Calculated properties

C10H8AgN3O2 (P2/c); r2SCAN+rVV10; DOS effective mass md* of the conduction band 4.2 m_e; effective DOS Nc (T = 300 K) 2.2e+20 cm⁻³; CB1–CB2 separation 0.05 eV; effective mass of holes 2.3 m_e; valence-band density-of-states effective mass 4.5 m_e; effective density of states for holes at room temperature 2.4e+20 cm⁻³
Bi2(SeO3)3 (P21/c); r2SCAN shifted to the HSE06 gap + SOC; lowest photon energy with direct absorption coefficient α_dir ≥ 1 μm⁻¹ 4.12 eV; theoretical optical absorption onset relative to Eg 0.08 eV; lowest photon energy with direct absorption coefficient α_dir ≥ 10 μm⁻¹ 4.37 eV; α_direct at λ = 589 nm 0.00 per μm; photovoltaic efficiency limit of a 0.5 μm film from direct optical transitions 0.0 %
C24H22CuN4O10S2 (P-1); HSE06; max. abs. magnetic moment per Cu atom (within atomic spheres) 0.76 μ_B
GaAu3Ca2 (Fmmm); r2SCAN; real relative permittivity (n² − k²) at 633 nm -13; imaginary permittivity ε″ at 633 nm 11
PdMgLa2O6 (P21/c); r2SCAN; elastic stiffness constant C44 80.1 GPa; elastic stiffness constant C55 73.7 GPa; elastic stiffness constant C66 90.3 GPa; elastic stiffness constant C15 -7.6 GPa; elastic stiffness constant C25 -4.5 GPa; elastic stiffness constant C35 6.4 GPa
IrCoMnV (Pmmm); r2SCAN; real relative permittivity (n² − k²) at 633 nm 11; imaginary permittivity ε″ at 633 nm 29
VNa2OF4 (C2/c); r2SCAN+U; closest V–O contact distance 1.60 Å; closest V–F contact distance 1.90 Å; closest Na–F contact distance 2.24 Å
PaRuPH (P4/nmm); r2SCAN; ωp 3.24 eV; RMS Fermi velocity 3.16 ×10⁵ m/s; product of electrical resistivity ρ and carrier mean free path λ 15.5 ×10⁻¹⁶ Ω m²; lowest Drude plasma frequency 2.79 eV; largest principal value of ωp 3.45 eV; best-axis ρλ 13.7 ×10⁻¹⁶ Ω m²
MnNa2Cl4 (Pbam); r2SCAN+U; G-modulus 13.7 GPa; Young's modulus 35.6 GPa; negative ratio of transverse to axial strain 0.30; density 2.55 g/cm³; B 29.6 GPa; elastic anisotropy index Aᵁ 0.32 [measured: density = 2.53 g/cm³ (Sr2PbO4 type, single crystal, flotation in toluene)]
NaBC4O8 (Cmcm); r2SCAN + SOC; VB spin splitting 0.00 meV; linear-in-k valence-band spin-splitting parameter 0.00 eV Å; CB spin splitting 0.00 meV; conduction-band spin-splitting constant α 0.00 eV Å
Pt6CoFe3 (P21/m); r2SCAN; Fe 3d electron count per atom (filled states) 6.5; centroid of the occupied Fe 3d PDOS (EF = 0) -3.65 eV; Co 3d electron count per atom (filled states) 7.6; centroid of the occupied Co 3d PDOS (EF = 0) -2.81 eV; Pt 5d electron count per atom (filled states) 9.0; centroid of the occupied Pt 5d PDOS (EF = 0) -3.71 eV
ZrFeF6 (Immm); r2SCAN+U shifted to the HSE06 gap; lowest photon energy with direct absorption coefficient α_dir ≥ 1 μm⁻¹ 4.02 eV; theoretical optical absorption onset relative to Eg 0.24 eV; lowest photon energy with direct absorption coefficient α_dir ≥ 10 μm⁻¹ 4.36 eV; α_direct at λ = 589 nm 0.00 per μm; photovoltaic efficiency limit of a 0.5 μm film from direct optical transitions 0.0 %
MnZr4(PO4)6 (R-3); r2SCAN+U; effective density of states for holes at room temperature 5.2e+20 cm⁻³; energy offset ΔE to the next same-spin valence band 0.00 eV; energy separation between the spin-up and spin-down valence-band maxima 0.01 eV
In6Mg6La (Immm); r2SCAN; volume 24 A^3/atom
Rb2NaYbF6 (R-3); r2SCAN; max. atomic-sphere spin moment ms 0.96 μ_B
Al4AgIrY2 (Amm2); r2SCAN; ωp 3.64 eV; RMS Fermi velocity 5.21 ×10⁵ m/s; product of electrical resistivity ρ and carrier mean free path λ 20.9 ×10⁻¹⁶ Ω m²; lowest Drude plasma frequency 2.44 eV; largest principal value of ωp 4.79 eV; best-axis ρλ 12.5 ×10⁻¹⁶ Ω m²